Simulation summary

According to r2SCAN + Boltzmann transport with a constant mean free path, IrCuB in Fdd2, #43 (after r2SCAN structural relaxation, unit cell with c < a < b) (remark: not checked against measurements) has a three-axis average of the transverse orbital MR at a field-mean free path product of 100 T nm of 2.7 %, a three-axis average of the transverse orbital MR at a field-mean free path product of 1000 T nm of 70 %, an orbital Δρ_∥/ρ_0 averaged over three axes at Bℓ = 100 T·nm of 1.2 % and an orbital Δρ_∥/ρ_0 averaged over three axes at Bℓ = 1000 T·nm of 22 %.

According to transition-state theory on ωB97M-V//r2SCAN+rVV10, methoxo(methyl)bis(methylcyclopentadienyl)hafnium adsorbed on a full inhibitor layer of butanethiol (bound by BuSH + OH* → C4H9S* + H2O; 3.3 per nm²), less one molecule per cell, on amorphous HfO2 with 6.7 OH per nm² (1.19 nm² cell) (remark: not checked against measurements; one patch of a glass that a learned potential made; with estimated vibrations) has an Arrhenius activation energy E_a,des for desorption of the intact molecule, T = 250 °C of 0.97 eV, a log10 of the molecular desorption rate constant in s⁻¹ at 150 °C of 7.2, a log10 of the molecular desorption rate constant in s⁻¹ at 250 °C of 9.4 and a log10 of the molecular desorption rate constant in s⁻¹ at 350 °C of 10.9.

At the r2SCAN+rVV10 level, single Sb atom on a freestanding 1L graphene sheet with no defects (as adsorbed) (remark: this method missed its lab check) shows an absolute out-of-plane displacement from the sheet mid-plane of 3.62 Å.

According to r²SCAN, an Al atom occupying an Ru site in amorphous Ru37Ta37N26 (site average) (remark: a learned potential made the glass) has an Al Bader charge of 1.46 e, a Bader volume of Al of 8.1 Å³, an Al magmom of 0.0 μ_B and a distance from Al to its nearest neighbor of 2.52 Å.